Computed values

formula  system  method  remark  result
bare Ru(0001)  reaction Ru(EtCp)(NC4H4) → Ru(EtCp)* + NC4H4* (Ru(EtCp)(NC4H4) = (ethylcyclopentadienyl)(pyrrolyl)ruthenium) at a full inhibitor layer of butanethiol (bound by BuSH → C4H9S* + ½ H2; 5.7 per nm²), 1.57 nm² cell  r2SCAN+rVV10  not checked against measurements; from a constrained structure, not a true saddle; the inhibitors move aside, over an unknown barrier  transition-state level, with the zero of energy at the separated reactants 5.23 eV; activation energy from the adsorbed state 5.74 eV; ETS(inhibited) − ETS(uninhibited), each at its best site 8.82 eV
O2 adsorbed on fluorinated β-Ga2O3(010), with 2.9 terminal F and 8.7 bridging F per nm²  coverage 0.73 per nm², intact  rev-vdW-DF2//r2SCAN+rVV10  not checked against measurements; the surface is metastable, as it has a lower form  adsorption energy (negative if bound) -0.19 eV
gas-phase dissociation HfCpMe → HfMe + Cp  -  CCSD(T)//ωB97X-D3(BJ)  not checked against measurements  bond dissociation energy at 0 K 4.35 eV
reaction HF + GeH2(OH)(GeH3) → H2 + GeHF(OH)(GeH3) in aqueous solution  1 mol dm⁻³ in pure water, undissociated forms, no explicit solvent  LC-ωPBE-D3(BJ)/SMD//B3LYP-D4  checked against only a few measurements; the continuum hydrates HF too weakly  ΔG of reaction (25 °C) -47.7 kJ mol⁻¹